Calculated properties

- product state of Ru(chd)(CO)₃ → Ru(chd)(CO)₂* + CO on amorphous HfO₂ with 6.7 OH per nm², reaction Ru(chd)(CO)2* + H2 → RuH(CO)2(chd·H)* (and then RuC8H10O2 leaves to the gas), A = 1.19 nm², P = 10 Pa: transition-state theory on r²SCAN+rVV10 (remark: not checked against measurements; a higher saddle may lie on the way; a lower path may exist; one patch of a glass that a learned potential made) log10 of the frequency factor for reaction of the adsorbed molecule in s⁻¹ at 250 °C 12.1, common logarithm of the forward reaction rate coefficient (per second, from the adsorbed state) at 250 °C 4.1